| Crystal | Theory | Nearest-neighbour distance to Co at the saddle point for the most facile hop [Å] | Height h at the TS of the most favorable hop, above the top atom of the clean surface [Å] | Bader charge at the saddle point for the most favorable hop [e] | Hirshfeld spin moment (absolute value) of the diffusing adatom at the top of the lowest hopping barrier [Bohr magnetons] |
|---|---|---|---|---|---|
| isolated Ti(ads) on biaxially strained Co(0001) (ε = −1.5%, compressive) | RPBE | 2.23 | 1.77 | 0.95 | 1.20 |